formula & case & functional & remark & ΔBE(Ti 2p3/2) vs. the substrate peak [eV] \\
\hline
bare TiN(100) & surface Ti atom (bonded to 5 N, and to N of the adsorbate; 0.2 Å above the adsorbate-free surface's top heavy atom) beside the adsorbed product of the step SiH2(NHtBu)2 → SiH2(NHtBu)* + NHtBu*, coverage 0.86 per nm² & RPBE ΔSCF on r2SCAN+rVV10 geometries & its lab check passed, but had no case like this; the program warned about the relaxation's electronic state; the product may have lower forms & 0.45 \\